DFT results

amorphous-phase InGaZnO<sub>4</sub>, Zn atom (bonded to 4 O; 3.92 Å from the defect) at an O vacancy (charge 0; the missing O was bonded to 1 In and 3 Zn; nearest metals In at 1.6 Å, Zn at 1.8 Å, Zn at 2.2 Å, Zn at 2.6 Å and In at 3.2 Å) / HSE06 on r²SCAN geometries (remark: such values missed their lab check; a learned potential made the glass) / ⁶⁷Zn NQCC (C_Q): 24.6 MHz
a-SiO<sub>2</sub> with 4.1 surface OH sites per nm², etch step (*O)3SiF + NH3(g) → (*O)2SiF(NH2) + *OH (NH3 breaking the Si-O back bond), at the Si that starts bonded to F at 1.58, O at 1.60, O at 1.61 and O at 1.63 Å, whose 1.61 Å bond breaks, 1.45 nm² cell / HSE06-D3(BJ)//r²SCAN+rVV10 with a CCSD(T) cluster correction (remark: not checked against measurements; one patch of a glass that a learned potential made; one site of one small amorphous model; the reference surface relaxed to a lower form; the surface is metastable, as it has a lower form) / initial-state adsorption energy E<sub>ad</sub> (negative for binding): -0.65 eV / E(product) − E(separated reactants): -0.62 eV
amorphous-phase In<sub>2</sub>O<sub>3</sub>, O atom (bonded to 4 In; 3.43 Å from the defect) at an O vacancy holding one H (charge +1; as H on metal; the missing O was bonded to 3 In; nearest metals In at 1.6 Å, In at 2.2 Å, In at 2.4 Å, In at 3.1 Å and In at 3.8 Å) / LAK on r²SCAN geometries (remark: such values missed their lab check; a learned potential made the glass; includes a lasting rearrangement of the glass; the sign means little, as η is near 1) / ¹⁷O quadrupole coupling C_Q (eQV_zz/h): 1.73 MHz
the aqueous cleavage of the Si-H bond of Si(OSiH3)(SiH3)(OH)-H (a cluster model of silicon with oxygen) by OH⁻, 3 further explicit waters, etchant at 1 mol/L, associative path / r²SCAN-D4/SMD//B3LYP-D4 (remark: this method missed its lab check) / relative Gibbs energy of the pre-reactive complex (25 °C, separated reactants as zero): -18.4 kJ mol⁻¹ / free energy of TS1 with respect to the isolated reactants at 25 °C (Si–O formation with 2 H transfers): 21.9 kJ mol⁻¹ / ΔG of the first intermediate (adduct) vs. separated reactants at 25 °C: 0.6 kJ mol⁻¹ / ΔG‡(TS2) with respect to the separated reactants for Si–H bond scission at 25 °C: 16.4 kJ mol⁻¹ / Gibbs free energy change at 25 °C from the separated reactants to the second intermediate, with the bond broken and a new group bonded to the central atom: -3.5 kJ mol⁻¹ / free energy of the product complex with respect to the isolated reactants at 25 °C: -110.3 kJ mol⁻¹
an O vacancy near the interface of orthorhombic Hf0.5Zr0.5O2(100) on amorphous SiO2, 2.1 Å into the amorphous SiO2 from interface 2, at a site bonded to 2 Si, Fermi level at the VBM of orthorhombic Hf0.5Zr0.5O2, against O2 molecules / HSE (remark: one site in one model; not converged with the cell's size; not checked against measurements) / ΔE<sub>f</sub>, charge state +2: 2.24 eV
NH<sub>2</sub>/NH<sub>3</sub>-terminated AlN(0001), with NH<sub>2</sub> on 3/4 and NH<sub>3</sub> on 1/4 of the topmost Al atoms, reaction N-H* + MoO2Cl2 → N-MoO2Cl* + HCl, 1.00 nm² cell, gas at 10 Pa / transition-state theory on rev-vdW-DF2//r²SCAN+rVV10 (remark: not checked against measurements; other bonds change too; the adsorbed by-product has given its proton to another atom; the polar slab has an unscreened field) / Arrhenius activation energy for desorption of the gaseous product at 250 °C: 0.71 eV / base-10 logarithm of the product desorption rate constant in s⁻¹ at 250 °C: 9.8
Nb3Be2 [P4/mbm] / r²SCAN / unit-cell parameter a: 6.509 Å / unit cell dimension c: 3.363 Å; vs measured: a = 6.5, c = 3.36 Å
gaseous AlH3(AsH3), name: (arsine)trihydridoaluminium / B2GP-PLYP-D3(BJ)//ωB97X-D3(BJ) (remark: not checked against measurements) / vertical IP: 10.28 eV / adiabatic IP: 9.07 eV / adiabatic electron affinity (anion is a weakly bound complex of fragments): 0.50 eV / anion vertical detachment energy (anion consists of loosely bound fragments): 2.83 eV
Se vacancy filled by SH in a freestanding 2H-MoSe<sub>2</sub> monolayer / r²SCAN+rVV10 (remark: not checked against measurements) / formation energy when neutral (from α-S, H2 gas and solid Se): 0.94 eV
amorphous In-Zn oxide (In:Zn = 1:5), O atom (bonded to 4 Zn; 3.61 Å from the defect) at an O vacancy holding one H (charge +1; as H on metal; the missing O was bonded to 1 In and 4 Zn; nearest metals Zn at 1.8 Å, Zn at 2.2 Å, In at 2.2 Å, Zn at 2.6 Å and Zn at 2.7 Å) / LAK on r²SCAN geometries (remark: such values missed their lab check; a learned potential made the glass) / ¹⁷O quadrupole coupling C_Q (eQV_zz/h): 3.04 MHz
the gas-phase reaction CoCp(CO) + SiF(OH)(OSiH3)2 → CoH(OSiF(OSiH3)2)Cp(CO), second reactant: a molecular model of a silanol beside a fluoride; surface modeled: silica / ωB97M-V//ωB97X-D3(BJ) (remark: not checked against measurements; a species has a lower, rearranged form) / reaction enthalpy ΔH<sub>r</sub> (298 K): 2.6 kJ mol⁻¹ / Δ<sub>r</sub>G(100 °C, 1 bar): 89.1 kJ mol⁻¹ / Δ<sub>r</sub>G(200 °C, 1 bar): 112.7 kJ mol⁻¹ / Δ<sub>r</sub>G(300 °C, 1 bar): 136.3 kJ mol⁻¹ / Δ<sub>r</sub>G(400 °C, 1 bar): 159.7 kJ mol⁻¹
Ar–I pair (neutral atoms, isolated), lowest electronic state found, positive if the I end is positive / scalar-relativistic r²SCAN / dipole at 0.6 Å internuclear separation: -1.98 D / dipole at 0.7 Å internuclear separation: 0.05 D / dipole at 0.8 Å internuclear separation: -0.49 D / dipole at 0.9 Å internuclear separation: -1.85 D / dipole at 1 Å internuclear separation: -2.32 D / dipole at 1.1 Å internuclear separation: -2.52 D